| formula | symmetry | method | result |
|---|---|---|---|
| La2Ni8InGa | P-6m2 | MACE-MPA-0 (machine-learned potential) | single-crystal elastic constant C44 48.13 GPa; Poisson's ratio (Voigt–Reuss–Hill average) 0.328; longitudinal sound speed in the polycrystalline material 4.721 km s⁻¹; polycrystalline transverse sound velocity 2.390 km s⁻¹; Debye characteristic temperature from elastic data 318.9 K |
| tetragonal MgTaNbO6 | P42nm | DFT-PBEsol | hole effective mass (harmonic mean over directions) 1.969 mₑ |